amorphous InGaZnO4 (cooled at 3 K/ps), O atom (bonded to 2 In, 1 Ga and 1 Zn at 1.85 to 2.46 Å), defect-free, quenched sample 8 by HSE06 on r2SCAN geometries (remark: such values missed their lab check; a learned potential made the glass) => nuclear quadrupole coupling constant C_Q of ¹⁷O 4.69 MHz
CH2CH2OH adsorbed on Ru(0001) by rev-vdW-DF2 (remark: this method missed its lab check) => ΔE_f (vs. CH4(g), H2O(g), H2(g)) 1.19 eV